When the (010) Ag2AsSe3 surface (space group Imm2) (12.0 Å thick layer) is calculated with r2SCAN+SOC, the electronic density of states near the Fermi level (within about 0.2 eV) is 0.390 states/eV per atom.